DFT results

Pd3Bi2S2 in C2/m | r²SCAN+rVV10 | volume: 20.8 Å^3/atom